Simulation summary

[PBEsol with a finer k-mesh on r²SCAN+rVV10 geometries] a shorted capacitor of wurtzite Ga0.67Sc0.33N (0001) between Rh(111) electrodes, 8 cation planes thick, ordered alloy with zigzag chains of the rarer cation, fcc Rh strained to fit the film, abrupt single-domain model (remark: the same calculation in r2SCAN+rVV10 missed its lab check; includes any change in the interface's bonding): change in the interfacial barrier E_C − E_F on ferroelectric switching (P away from minus toward the electrode) = -0.28 eV
[one-shot HSE06 on r²SCAN+rVV10 orbitals and geometries] freestanding anatase (I41/amd) TiO2 (101) slab with 6 cation layers, bare 2×1 supercell of 39 Å² with 2 Ga substituting for Ti and 1 O vacancy, dopants in cation layer 2 from the surface (remark: not checked against measurements; the k-mesh can miss a band edge): IE (dopant-side face) = 8.34 eV, ionization energy I of the face farther from the dopants = 8.42 eV
[DFT-PBEsol] polar orthorhombic Hf0.75Zr0.25O2 with Si substituting for 3.12% of the cations, cell and ions relaxed to zero stress, single Hf23Zr8SiO64 SQS cell (remark: not checked against measurements): orientationally averaged ε_∞ = 5.19
[r²SCAN+rVV10] hydroxylated monoclinic ZrO2(-111), with 4.5 bridging OH per nm², C atom (in C6H16HfN2; bonded to 3 H and C; one of 2 alike) of the adsorbed product of the step O-H* + O-Hf(NEtMe)3* → (O)2Hf(NEtMe)2* + HNEtMe (earlier: Hf(NEtMe)4 binds at O-H and loses NEtMe as HNEtMe), coverage 0.75 per nm² (remark: the product may have lower forms): bond length d(C-H) = 1.09 Å, C–C bond length = 1.52 Å, vertical distance above the highest heavy atom of the adsorbate-free surface = 4.4 Å
[r²SCAN+rVV10] OH-terminated amorphous SiO2 (4.1 OH nm⁻²), band of the O-H stretch of hydrogen-bonded OH bonded to Si (the higher in wavenumber of 2 such; one mode per cell) at the reacting site after the step O-H* + Si(nPr)(OMe)3 → O-Si(OMe)3* + C3H8, computational cell 1.5 nm² in area (remark: not checked against measurements; one small patch, and a learned potential made the glass; the product may have lower forms): IR intensity per cell with the field normal to the surface = 4.1 km/mol
[RPBE on rescaled r²SCAN geometries] Ta2N in No. 164, freestanding (0001) thin film (t = 1.96 nm), 12 atomic layers thick, terminated on each side by Ta 1.26 Å above the next N plane before relaxation, current in the [1-100] direction at 300 K (remark: not checked against measurements): width-normalised ballistic conductance for a chemical potential shift of -0.2 eV = 14.9 G₀/nm, width-normalised ballistic conductance for a chemical potential shift of -0.1 eV = 14.6 G₀/nm, width-normalised ballistic conductance for a chemical potential shift of +0.1 eV = 14.7 G₀/nm, width-normalised ballistic conductance for a chemical potential shift of +0.2 eV = 14.8 G₀/nm
[DFT-r2SCAN] Re in No. 194, vacancy-assisted Ir migration, occupying the Re lattice site, associated with a missing Re atom (remark: this method missed its lab check on differences between solutes): diffusion activation energy at the equilibrium vacancy concentration = 5.67 eV, extrinsic diffusion activation energy (fixed vacancy concentration) = 2.41 eV
[r²SCAN+rVV10] AlN(0001) with H2O on one quarter of the topmost Al atoms and OH on all the others, band of the O-H stretch of weakly hydrogen-bonded OH bonded to Al (the lower in wavenumber of 2 such; 6 modes per cell), computational cell 1.0 nm² in area (remark: the slab has an unscreened polarization field; noisy force constants): lower end of the band's harmonic frequency range = 3683 cm-1, maximum harmonic wavenumber among the band's modes = 3775 cm-1, harmonic frequency ω seen with the IR field perpendicular to the surface plane = 3727 cm-1, harmonic IR band position for light polarized parallel to the surface = 3713 cm-1
[LAK on r²SCAN geometries] amorphous oxide of In and Zn in the atomic ratio 1:5, O atom (bonded to 2 In and 2 Zn; 3.43 Å from the defect) at an O vacancy holding one H (charge +1; as H on metal; the missing O was bonded to 4 Zn; nearest metals Zn at 1.9 Å, Zn at 2.0 Å, Zn at 2.1 Å, Zn at 2.1 Å and Zn at 3.5 Å) (remark: such values missed their lab check; a learned potential made the glass): ¹⁷O quadrupolar coupling constant C_Q = 1.37 MHz
[harmonic transition-state theory on rev-vdW-DF2] elementary step Pt(CH2CHCH2)2* → Pt(CH2CHCH2)(CH2CHCH)* + H* on the Cl-precovered (5.7 per nm²) Si-terminated PtSi(011) surface, axes b < a < c, slab area 1.58 × 10⁻¹⁴ cm² per cell (remark: this method missed its lab check on clean surfaces' barriers; the layer rearranges into a higher form than its reference, and a lower one may exist; the barrier may be too low, as DFT didn't follow the whole path; may be too fast, as any rise to the separated fragments isn't counted): lg(k_fwd/s⁻¹) at 200 °C = 4.2, lg(k_fwd/s⁻¹) at 300 °C = 5.7, lg(k_fwd/s⁻¹) at 400 °C = 6.8, decadic logarithm of the reactive sticking coefficient at 300 °C in the absence of blocking by the layer = -8.0
[DFT-r2SCAN] amorphous W36Si14N50 (remark: not checked against measurements; a learned potential made the glass): mean number of N neighbors of a Si atom (within 2.2 Å) = 3.2
[LAK ΔSCF on r²SCAN geometries] amorphous Ga-Zn oxide (Ga:Zn = 1:1), Ga atom (neighbours O at 1.81, 1.89 and 1.90 Å; H at 1.62 Å; nearest metal Zn at 3.05 Å; 1.62 Å from the defect) at an O vacancy holding one H (charge +1; as H on metal; the missing O was bonded to 2 Ga and 1 Zn; nearest metals Ga at 1.8 Å, Zn at 2.1 Å, Ga at 2.8 Å, Zn at 2.9 Å and Ga at 3.2 Å) (remark: not checked against measurements; a learned potential made the glass; without the cell's charged background, about 0.2 eV higher per unit of positive charge): Ga 2p core-level shift (CLS) from the mean Ga binding energy in the pristine film = 0.40 eV
[DFT-PBEsol] Ru(0001) with no preadsorbed species, band of the skeletal bend at C bonded to two C and three Ru (mixed with the Ru-C stretch of CH bonded to two C and Ru; bend of CH bonded to two C and Ru; one mode per cell) at the reacting site after the step C5H5* → C5H4* + H* (earlier: Cp is adsorbed alone), computational cell 1.0 nm² in area (remark: such values missed their lab check in r2SCAN+rVV10; the product may have lower forms): band position (harmonic approximation) = 636 cm-1
[DFT-r2SCAN] Nb4N3 in No. 139, one B atom captured by the Nb monovacancy, energetically most favorable Nb site, B adjacent to 5 Nb: lowest of the three local vibrational mode energies of B (host atoms fixed) = 59 meV, second-lowest of the three local vibrational mode energies of B (host atoms fixed) = 81 meV, vibrational quantum hν of B in a rigid host (stiffest of three modes) = 81 meV
[RPBE] Cu substituting for Al at the Σ5 (210)[001] symmetric tilt grain boundary in CsCl-type RuAl, 0.84 solute atoms per nm² (remark: not checked against measurements): segregation energy at the most favorable site relative to the corresponding bulk RuAl site, negative if segregating = -0.54 eV
[PBEsol on HSE06 geometries] α-Al2O3 in R-3c, C on O's site next to Si on Al's site, charge 0, spin 1/2, about C1 symmetry, nucleus: C with 1 Si at 1.80 Å and 3 Al at 1.92 to 2.04 Å, part of the defect and with the most spin: ¹³C isotropic hyperfine parameter a_iso = 36.6 MHz, ¹³C anisotropic hyperfine parameter b (A∥ = a + 2b) = 62.5 MHz, N↑ − N↓ in the atom's Voronoi cell = 0.700 electrons